DFT results

crystal, system, functional, net p spin on the atom (in its PAW sphere) [electrons]
θ-Al₂O₃, "Ga–vacancy complex (Ga_Al–V_Al), charge -2, spin 1/2, on the Al site with 4 O at a mean 1.77 Å and the Al site with 4 O at a mean 1.77 Å, about C1 symmetry, nucleus: O with 4 Al at 1.80 to 2.07 Å, 2.62 Å from the atom with the most spin", HSE, 0.026